Ba2SnF8 [C2/m] was studied in r²SCAN, where its volume equals 18.4 Å³ per atom.
tetragonal MgSc2Zr [No. 99] was studied in r²SCAN, where its computed band gap equals 0.00 eV.